When the carbon interstitial next to the hydrogen interstitial in diamond cubic Si (space group Fd-3m) (charge 0, C1 symmetry, local vibrational mode: the 5th highest of 7) is calculated with r2SCAN meta-GGA, the harmonic frequency ω is 725 1/cm and the harmonic frequency with ¹³C substituted for ¹²C at the defect C atom is 706 1/cm.